Experiment gives NiSi2 (Fm-3m) a work function of 5.03 eV. We ran PBE on the (110) surface of NiSi2 (space group Fm-3m) (5.7 Å film) and found that its work function is 4.90 eV.

We ran PBE on a neutral Ta vacancy in a sheet of TaMoSe4 (36-atom cell) and found that its work function is 5.15 eV.